Pm-3n V3Si(100) on Cmce Ba5Sb4(100) by r²SCAN+rVV10 with HSE06 band edges (remark: this method failed a lab check: a barrier's change between two metals on one substrate) → n-type SBH 0.236 eV, p-type SBH 0.478 eV
Fm-3m Au(110) on F-43m ZnSe(110) by r²SCAN+rVV10 with HSE06 band edges (remark: this method failed a lab check: a barrier's change between two metals on one substrate) → n-type SBH 1.17 eV, p-type SBH 1.17 eV; vs experiment: Au on ZnSe: Schottky barrier for electrons = 1.36 eV (300 K, vacuum cleaved, photoresponse), Schottky barrier for holes = 1.34 eV (interface Fermi level above valence-band maximum)
film of Al(111) on BaCu2Se2(001) by r²SCAN+rVV10 with HSE06 band edges (remark: this method failed a lab check: a barrier's change between two metals on one substrate) → n-type SBH 1.05 eV, p-type SBH 0.639 eV
interface between La and InP(100) by r²SCAN with HSE06 band edges (remark: this method failed a lab check: a barrier's change between two contacts on one III–V crystal; this method failed a lab check: a barrier's change between two nitrides or other such compounds on Si or Ge) → n-type SBH -0.333 eV, p-type SBH 1.67 eV
film of hexagonal C(0001) on Ca2SnO4(010) by r²SCAN+rVV10 with HSE06 band edges (remark: this method failed a lab check: a barrier's change between two metals on one substrate) → n-type SBH 2.76 eV, p-type SBH 1.72 eV
film of PtSi(100) on MoO3(100) by r²SCAN+rVV10 with HSE06 band edges (remark: this method failed a lab check: a barrier's change between two metals on one substrate) → n-type SBH 0.244 eV, p-type SBH 2.96 eV
I41md NbP(001) on P42/nmc HfO2(001) by r²SCAN+rVV10 with HSE06 band edges (remark: this method failed a lab check: a barrier's change between two metals on one substrate) → n-type SBH 1.77 eV, p-type SBH 4.53 eV
interface between Rh and Cd2SeTe(001) by r²SCAN with HSE06 band edges (remark: this method failed a lab check: a barrier's change between two contacts on one III–V crystal; this method failed a lab check: a barrier's change between two nitrides or other such compounds on Si or Ge) → n-type SBH 0.222 eV, p-type SBH 0.874 eV
film of Bi(0001) on Zn2V2O7(110) by r²SCAN+rVV10 with HSE06 band edges (remark: this method failed a lab check: a barrier's change between two metals on one substrate) → n-type SBH 0.398 eV, p-type SBH 3.05 eV
interface between Ir and GaP(110) by r²SCAN with HSE06 band edges (remark: this method failed a lab check: a barrier's change between two contacts on one III–V crystal; this method failed a lab check: a barrier's change between two nitrides or other such compounds on Si or Ge) → n-type SBH 1.24 eV, p-type SBH 0.997 eV
film of MoSi2(110) on Sn2S3(001) by r²SCAN+rVV10 with HSE06 band edges (remark: this method failed a lab check: a barrier's change between two metals on one substrate) → n-type SBH 0.342 eV, p-type SBH 0.882 eV
TaSe2 contact to monolayer PdSe2 by r²SCAN+rVV10 with HSE06 band edges (remark: this method failed a lab check: a barrier's change between two contacts, against spectra) → n-type SBH 1.67 eV, p-type SBH 0.571 eV